Q: What does PBE give for Al2Cu (P-3m1) (+3% biaxial strain in the (11-20) plane)?
A: The softest optical mode frequency at q = 0 (negative if unstable) is 134.8 cm-1.

Q: What does PET-OMAD-S (machine-learned potential) give for LiBSe2 (P3m1)?
A: The softest optical mode frequency at q = 0 (negative if unstable) is 89.38 cm-1.

Q: What does GFN1-xTB (tight binding) give for Ge3 Si1 (P-4m2) (biaxially strained by +3.6% in the (001) plane, cell otherwise fixed)?
A: The softest optical mode frequency at q = 0 (negative if unstable) is 80.38 cm-1.

Task: estimate the GFN1-xTB (tight binding) result for Mo1 S4 W1 (P-6m2) ((0001) biaxial strain, ε = +2%) (remark: doubtful: it relaxed to a cell whose proportions differ from the given one's by over 8%).
Answer: softest optical mode frequency at q = 0 (negative if unstable) 21.85 cm-1